Relaxed structures from a DFT study of atomic H adsorbed on Si-terminated PtSi(011) (axes b < a < c) precovered with 5.7 F per nm²

They can include metastable forms and reference structures, such as a clean host or a free molecule. Learned potentials proposed many of the starting structures, and made any amorphous part.

A slab (F9HPt48Si48), relaxed in rev-vdW-DF2 with the first 48 atoms held:
106
Lattice="13.2958 0 0 -5.9615 11.8844 0 0 0 22.5" pbc="T T F"
Si 6.135 1.099 6
Si 12.101 1.52 6
Si 1.321 4.07 6
Si 7.286 4.491 6
Si -3.494 7.041 6
Si 2.472 7.462 6
Si 4.988 10.012 6
Si -2.342 10.433 6
Pt 3.877 0.831 6.859
Pt 8.06 2.352 6.859
Pt -0.938 3.802 6.859
Pt 3.245 5.323 6.859
Pt 7.544 6.773 6.859
Pt -1.569 8.294 6.859
Pt 2.729 9.744 6.859
Pt 6.912 11.265 6.859
Pt 10.164 0.376 7.21
Pt 1.167 1.826 7.21
Pt 5.35 3.347 7.21
Pt 9.648 4.797 7.21
Pt 0.535 6.318 7.21
Pt 4.834 7.768 7.21
Pt -4.279 9.289 7.21
Pt 0.019 10.739 7.21
Si 7.906 0.108 8.069
Si 10.422 2.658 8.069
Si 3.091 3.079 8.069
Si 5.607 5.629 8.069
Si -1.723 6.051 8.069
Si 0.793 8.601 8.069
Si 6.758 9.022 8.069
Si -4.021 11.572 8.069
Si 4.608 0.151 9.099
Si 7.124 2.701 9.099
Si -0.206 3.122 9.099
Si 2.31 5.672 9.099
Si 8.275 6.093 9.099
Si -2.505 8.643 9.099
Si 3.461 9.065 9.099
Si 5.977 11.615 9.099
Pt 0.567 0.984 9.958
Pt 4.866 2.433 9.958
Pt 9.049 3.955 9.958
Pt 0.051 5.405 9.958
Pt 4.234 6.926 9.958
Pt 8.533 8.376 9.958
Pt -0.58 9.897 9.958
Pt 3.719 11.347 9.958
Pt 6.354 4.917 10.243
Pt -2.704 6.418 10.25
Pt -3.276 10.877 10.222
Pt 6.931 0.471 10.263
Pt 11.177 1.955 10.267
Pt 2.139 3.427 10.265
Pt 1.538 7.891 10.261
Pt 5.804 9.381 10.313
Si 2.863 1.274 11.141
Si 8.933 1.643 11.071
Si -1.971 4.278 11.064
Si 4.117 4.608 11.081
Si 6.585 7.233 11.094
Si -0.716 7.584 11.062
Si 1.705 10.21 11.067
Si 7.803 10.534 11.13
Si 4.36 10.528 12.249
Si -0.463 1.177 12.289
Si 5.487 1.609 12.284
Si 8.002 4.156 12.28
Si 0.694 4.557 12.286
Si 3.162 7.124 12.281
Si -1.603 10.127 12.281
Si 9.078 7.628 12.484
Pt -3.892 9.943 12.936
Pt 10.472 0.945 13.049
Pt 5.642 3.891 13.045
Pt 10.003 5.354 13.036
Pt 0.835 6.88 13.044
Pt 5.165 8.278 13.003
Pt 0.383 11.293 13.035
Pt 7.806 1.881 13.147
Pt 1.518 2.353 13.064
Pt -1.27 3.369 13.142
Pt 7.234 6.265 13.117
Pt -1.837 7.815 13.136
Pt 2.99 4.846 13.158
Pt 2.395 9.322 13.152
Pt 6.666 10.81 13.225
Pt 3.614 0.442 13.379
Si 1.29 0.084 14.122
Si 9.758 3.119 14.079
Si -1.06 5.668 14.071
Si 4.994 6.069 14.057
Si 0.116 9.031 14.07
Si 2.629 11.624 14.084
Si 3.764 2.73 14.187
H -2.044 11.837 14.899
Si 6.173 9.257 14.957
F 4.763 6.196 15.641
F -0.124 9.186 15.647
F 1.124 0.209 15.713
F 9.514 3.242 15.658
F -0.852 5.514 15.652
F 7.317 8.444 15.719
F 2.813 11.479 15.667
F 3.961 2.785 15.776
F 5.13 9.627 16.104

A slab (F9HPt48Si48), relaxed in rev-vdW-DF2 with the first 48 atoms held:
106
Lattice="13.2958 0 0 -5.9615 11.8844 0 0 0 22.5" pbc="T T F"
Si 6.135 1.099 6
Si 12.101 1.52 6
Si 1.321 4.07 6
Si 7.286 4.491 6
Si -3.494 7.041 6
Si 2.472 7.462 6
Si 4.988 10.012 6
Si -2.342 10.433 6
Pt 3.877 0.831 6.859
Pt 8.06 2.352 6.859
Pt -0.938 3.802 6.859
Pt 3.245 5.323 6.859
Pt 7.544 6.773 6.859
Pt -1.569 8.294 6.859
Pt 2.729 9.744 6.859
Pt 6.912 11.265 6.859
Pt 10.164 0.376 7.21
Pt 1.167 1.826 7.21
Pt 5.35 3.347 7.21
Pt 9.648 4.797 7.21
Pt 0.535 6.318 7.21
Pt 4.834 7.768 7.21
Pt -4.279 9.289 7.21
Pt 0.019 10.739 7.21
Si 7.906 0.108 8.069
Si 10.422 2.658 8.069
Si 3.091 3.079 8.069
Si 5.607 5.629 8.069
Si -1.723 6.051 8.069
Si 0.793 8.601 8.069
Si 6.758 9.022 8.069
Si -4.021 11.572 8.069
Si 4.608 0.151 9.099
Si 7.124 2.701 9.099
Si -0.206 3.122 9.099
Si 2.31 5.672 9.099
Si 8.275 6.093 9.099
Si -2.505 8.643 9.099
Si 3.461 9.065 9.099
Si 5.977 11.615 9.099
Pt 0.567 0.984 9.958
Pt 4.866 2.433 9.958
Pt 9.049 3.955 9.958
Pt 0.051 5.405 9.958
Pt 4.234 6.926 9.958
Pt 8.533 8.376 9.958
Pt -0.58 9.897 9.958
Pt 3.719 11.347 9.958
Pt 6.933 0.468 10.265
Pt 11.177 1.946 10.267
Pt 2.126 3.437 10.273
Pt 6.368 4.962 10.316
Pt -2.691 6.397 10.26
Pt 1.556 7.892 10.269
Pt 5.798 9.378 10.27
Pt -3.275 10.871 10.324
Si 2.839 1.298 11.103
Si 8.926 1.651 11.076
Si -1.951 4.253 11.069
Si 4.119 4.62 11.092
Si -0.688 7.585 11.051
Si 1.699 10.21 11.067
Si 7.79 10.531 11.112
Si 6.525 7.262 11.185
Si 9.174 7.541 12.204
Si 4.347 10.535 12.245
Si -0.457 1.165 12.295
Si 5.498 1.627 12.299
Si 7.998 4.185 12.295
Si 0.723 4.563 12.295
Si 3.215 7.133 12.299
Si -1.63 10.117 12.286
Pt 10.026 5.321 13.021
Pt 5.165 8.308 13.028
Pt 10.469 0.952 13.055
Pt 1.524 2.35 13.083
Pt 5.672 3.94 13.107
Pt 0.865 6.883 13.055
Pt -1.792 7.82 13.126
Pt 6.666 10.798 13.148
Pt 0.363 11.297 13.06
Pt 3.545 0.401 13.191
Pt 7.805 1.893 13.16
Pt -1.242 3.361 13.158
Pt 3.014 4.86 13.179
Pt 2.395 9.332 13.153
Pt -3.945 9.766 13.195
Pt 7.314 6.381 13.302
Si 1.278 0.056 14.137
Si 3.767 2.71 14.12
Si 9.777 3.104 14.087
Si -1.023 5.66 14.08
Si 5.032 6.127 14.15
Si 0.142 9.049 14.083
Si 2.617 11.624 14.091
H 5.969 9.474 14.165
Si 8.341 8.146 14.695
F 9.493 7.475 15.601
F 1.017 0.262 15.704
F 4.003 2.531 15.695
F 9.521 3.262 15.66
F -0.82 5.515 15.661
F 4.663 6.247 15.705
F -0.144 9.17 15.654
F 2.855 11.45 15.666
F 7.369 8.734 15.824

A slab (F9HPt48Si48), relaxed in rev-vdW-DF2 with the first 48 atoms held:
106
Lattice="13.2958 0 0 -5.9615 11.8844 0 0 0 22.5" pbc="T T F"
Si 6.135 1.099 6
Si 12.101 1.52 6
Si 1.321 4.07 6
Si 7.286 4.491 6
Si -3.494 7.041 6
Si 2.472 7.462 6
Si 4.988 10.012 6
Si -2.342 10.433 6
Pt 3.877 0.831 6.859
Pt 8.06 2.352 6.859
Pt -0.938 3.802 6.859
Pt 3.245 5.323 6.859
Pt 7.544 6.773 6.859
Pt -1.569 8.294 6.859
Pt 2.729 9.744 6.859
Pt 6.912 11.265 6.859
Pt 10.164 0.376 7.21
Pt 1.167 1.826 7.21
Pt 5.35 3.347 7.21
Pt 9.648 4.797 7.21
Pt 0.535 6.318 7.21
Pt 4.834 7.768 7.21
Pt -4.279 9.289 7.21
Pt 0.019 10.739 7.21
Si 7.906 0.108 8.069
Si 10.422 2.658 8.069
Si 3.091 3.079 8.069
Si 5.607 5.629 8.069
Si -1.723 6.051 8.069
Si 0.793 8.601 8.069
Si 6.758 9.022 8.069
Si -4.021 11.572 8.069
Si 4.608 0.151 9.099
Si 7.124 2.701 9.099
Si -0.206 3.122 9.099
Si 2.31 5.672 9.099
Si 8.275 6.093 9.099
Si -2.505 8.643 9.099
Si 3.461 9.065 9.099
Si 5.977 11.615 9.099
Pt 0.567 0.984 9.958
Pt 4.866 2.433 9.958
Pt 9.049 3.955 9.958
Pt 0.051 5.405 9.958
Pt 4.234 6.926 9.958
Pt 8.533 8.376 9.958
Pt -0.58 9.897 9.958
Pt 3.719 11.347 9.958
Pt 2.148 3.431 10.245
Pt 6.933 0.462 10.251
Pt 11.171 1.959 10.277
Pt 6.365 4.927 10.305
Pt -2.697 6.413 10.262
Pt 1.546 7.898 10.271
Pt 5.786 9.378 10.259
Pt -3.264 10.884 10.28
Si 8.925 1.649 11.059
Si -1.963 4.276 11.076
Si 4.125 4.593 11.075
Si 6.509 7.245 11.09
Si -0.706 7.594 11.079
Si 1.704 10.21 11.074
Si 7.773 10.577 11.071
Si 2.902 1.288 11.197
Si 5.471 1.621 12.241
Si -0.52 1.217 12.267
Si 8.003 4.194 12.286
Si 0.67 4.604 12.278
Si 3.188 7.18 12.299
Si 9.163 7.578 12.293
Si -1.645 10.159 12.295
Si 4.355 10.538 12.299
Pt 1.463 2.356 12.877
Pt -3.97 9.916 13.035
Pt 0.365 11.313 13.005
Pt 10.46 0.968 13.065
Pt 7.807 1.906 13.132
Pt 5.659 3.885 13.117
Pt 2.992 4.915 13.075
Pt 9.989 5.377 13.062
Pt 0.826 6.92 13.066
Pt 5.191 8.345 13.055
Pt -1.291 3.408 13.177
Pt 7.214 6.369 13.183
Pt -1.841 7.857 13.155
Pt 2.388 9.343 13.175
Pt 6.659 10.829 13.158
Pt 3.631 0.501 13.514
Si 1.292 0.247 14.08
Si 9.746 3.131 14.098
Si -1.063 5.706 14.102
Si 4.933 6.055 14.067
Si 7.43 8.684 14.091
Si 0.116 9.081 14.083
Si 2.606 11.643 14.092
Si 4.466 2.453 14.665
H -2.118 11.796 15.003
F 3.337 3.19 15.548
F 0.921 0.353 15.635
F 4.628 6.216 15.633
F 9.463 3.261 15.668
F -0.839 5.551 15.681
F 7.692 8.522 15.664
F -0.148 9.247 15.656
F 2.801 11.503 15.675
F 5.55 2.01 15.764

A slab (F9HPt48Si48), relaxed in rev-vdW-DF2 with the first 48 atoms held:
106
Lattice="13.2958 0 0 -5.9615 11.8844 0 0 0 22.5" pbc="T T F"
Si 6.135 1.099 6
Si 12.101 1.52 6
Si 1.321 4.07 6
Si 7.286 4.491 6
Si -3.494 7.041 6
Si 2.472 7.462 6
Si 4.988 10.012 6
Si -2.342 10.433 6
Pt 3.877 0.831 6.859
Pt 8.06 2.352 6.859
Pt -0.938 3.802 6.859
Pt 3.245 5.323 6.859
Pt 7.544 6.773 6.859
Pt -1.569 8.294 6.859
Pt 2.729 9.744 6.859
Pt 6.912 11.265 6.859
Pt 10.164 0.376 7.21
Pt 1.167 1.826 7.21
Pt 5.35 3.347 7.21
Pt 9.648 4.797 7.21
Pt 0.535 6.318 7.21
Pt 4.834 7.768 7.21
Pt -4.279 9.289 7.21
Pt 0.019 10.739 7.21
Si 7.906 0.108 8.069
Si 10.422 2.658 8.069
Si 3.091 3.079 8.069
Si 5.607 5.629 8.069
Si -1.723 6.051 8.069
Si 0.793 8.601 8.069
Si 6.758 9.022 8.069
Si -4.021 11.572 8.069
Si 4.608 0.151 9.099
Si 7.124 2.701 9.099
Si -0.206 3.122 9.099
Si 2.31 5.672 9.099
Si 8.275 6.093 9.099
Si -2.505 8.643 9.099
Si 3.461 9.065 9.099
Si 5.977 11.615 9.099
Pt 0.567 0.984 9.958
Pt 4.866 2.433 9.958
Pt 9.049 3.955 9.958
Pt 0.051 5.405 9.958
Pt 4.234 6.926 9.958
Pt 8.533 8.376 9.958
Pt -0.58 9.897 9.958
Pt 3.719 11.347 9.958
Pt -2.7 6.415 10.246
Pt 5.799 9.39 10.238
Pt 6.935 0.47 10.265
Pt 11.176 1.956 10.268
Pt 2.125 3.44 10.258
Pt 6.359 4.928 10.255
Pt 1.542 7.897 10.271
Pt -3.263 10.86 10.339
Si 2.848 1.303 11.087
Si 8.93 1.642 11.08
Si -1.969 4.276 11.064
Si 4.114 4.621 11.084
Si 6.546 7.254 11.114
Si -0.709 7.591 11.052
Si 1.711 10.214 11.075
Si 7.793 10.53 11.078
Si -0.474 1.231 12.286
Si 5.509 1.624 12.286
Si 8.002 4.16 12.283
Si 0.695 4.599 12.289
Si 3.159 7.161 12.282
Si -1.613 10.139 12.277
Si 4.361 10.534 12.286
Si 9.079 7.626 12.371
Pt 5.16 8.282 12.873
Pt 1.535 2.411 13.038
Pt 10.005 5.367 13.023
Pt 10.466 0.965 13.065
Pt 5.639 3.914 13.063
Pt 7.253 6.277 13.115
Pt 0.83 6.907 13.061
Pt -1.826 7.847 13.124
Pt 6.692 10.857 13.083
Pt 0.37 11.306 13.062
Pt 3.569 0.443 13.181
Pt 7.804 1.891 13.164
Pt -1.267 3.393 13.152
Pt 2.999 4.897 13.165
Pt 2.386 9.342 13.171
Pt -3.902 9.867 13.198
Si 5.023 6.15 14.047
Si 1.273 0.157 14.056
Si 3.759 2.734 14.106
Si 9.761 3.139 14.086
Si -1.072 5.697 14.075
Si 0.121 9.063 14.092
Si 2.624 11.634 14.103
Si -4.44 9.005 15.343
H 8.914 7.533 15.51
F 0.97 0.364 15.617
F 4.758 6.287 15.623
F 3.975 2.572 15.685
F 9.51 3.284 15.663
F -0.88 5.545 15.659
F -0.16 9.189 15.664
F 2.85 11.463 15.68
F 7.364 9.436 15.774
F -3.442 9.653 16.412

A slab (F9Pt48Si48), relaxed in rev-vdW-DF2 with the first 48 atoms held:
105
Lattice="13.2958 0 0 -5.9615 11.8844 0 0 0 22.5" pbc="T T F"
Si 6.135 1.099 6
Si 12.101 1.52 6
Si 1.321 4.07 6
Si 7.286 4.491 6
Si -3.494 7.041 6
Si 2.472 7.462 6
Si 4.988 10.012 6
Si -2.342 10.433 6
Pt 3.877 0.831 6.859
Pt 8.06 2.352 6.859
Pt -0.938 3.802 6.859
Pt 3.245 5.323 6.859
Pt 7.544 6.773 6.859
Pt -1.569 8.294 6.859
Pt 2.729 9.744 6.859
Pt 6.912 11.265 6.859
Pt 10.164 0.376 7.21
Pt 1.167 1.826 7.21
Pt 5.35 3.347 7.21
Pt 9.648 4.797 7.21
Pt 0.535 6.318 7.21
Pt 4.834 7.768 7.21
Pt -4.279 9.289 7.21
Pt 0.019 10.739 7.21
Si 7.906 0.108 8.069
Si 10.422 2.658 8.069
Si 3.091 3.079 8.069
Si 5.607 5.629 8.069
Si -1.723 6.051 8.069
Si 0.793 8.601 8.069
Si 6.758 9.022 8.069
Si -4.021 11.572 8.069
Si 4.608 0.151 9.099
Si 7.124 2.701 9.099
Si -0.206 3.122 9.099
Si 2.31 5.672 9.099
Si 8.275 6.093 9.099
Si -2.505 8.643 9.099
Si 3.461 9.065 9.099
Si 5.977 11.615 9.099
Pt 0.567 0.984 9.958
Pt 4.866 2.433 9.958
Pt 9.049 3.955 9.958
Pt 0.051 5.405 9.958
Pt 4.234 6.926 9.958
Pt 8.533 8.376 9.958
Pt -0.58 9.897 9.958
Pt 3.719 11.347 9.958
Pt 6.356 4.916 10.241
Pt -3.272 10.875 10.22
Pt 6.935 0.469 10.268
Pt 11.177 1.953 10.267
Pt 2.126 3.438 10.268
Pt -2.703 6.418 10.252
Pt 1.537 7.888 10.261
Pt 5.811 9.384 10.321
Si 2.843 1.287 11.079
Si 8.934 1.641 11.078
Si -1.969 4.275 11.066
Si 4.12 4.61 11.082
Si 6.589 7.232 11.092
Si -0.714 7.584 11.064
Si 1.705 10.206 11.067
Si 7.821 10.516 11.153
Si 4.365 10.523 12.248
Si -0.463 1.16 12.294
Si 5.52 1.602 12.282
Si 8.015 4.15 12.281
Si 0.703 4.555 12.288
Si 3.17 7.119 12.277
Si -1.587 10.111 12.291
Si 9.093 7.626 12.482
Pt 5.656 3.892 13.047
Pt 10.017 5.345 13.037
Pt 0.847 6.872 13.048
Pt 5.174 8.271 13.01
Pt -3.876 9.93 12.97
Pt 10.476 0.936 13.057
Pt 1.516 2.341 13.075
Pt -1.255 3.358 13.141
Pt 7.245 6.261 13.11
Pt -1.819 7.805 13.148
Pt 2.408 9.313 13.145
Pt 0.392 11.284 13.068
Pt 3.585 0.432 13.163
Pt 7.819 1.874 13.164
Pt 2.999 4.845 13.167
Pt 6.669 10.8 13.236
Si 1.307 0.054 14.125
Si 3.769 2.7 14.102
Si 9.774 3.113 14.084
Si -1.045 5.659 14.074
Si 5.009 6.067 14.062
Si 0.132 9.03 14.086
Si 2.632 11.612 14.096
Si 6.186 9.243 14.967
F 4.785 6.184 15.649
F 1.204 0.214 15.72
F 4.014 2.538 15.678
F 9.534 3.247 15.663
F -0.839 5.496 15.655
F 7.336 8.432 15.722
F -0.101 9.155 15.667
F 2.835 11.448 15.675
F 5.147 9.6 16.12
